Calculated properties

Calculations on monoclinic Cu1 Li1 Ni4 in P2/m, no. 10 with DFT (LDA) (remark: doubtful: it includes the strain energy of another functional's geometry) yield an energy of mixing from Ni2Cu and Ni2Li in the P-3m1 structure of -25.13 meV/atom. Calculations on Ni8Li3Cu in P-3m1 with DFT-HSE06 (remark: doubtful) yield an energy of mixing from Ni2Cu and Ni2Li in the P-3m1 structure of -62.75 meV/atom.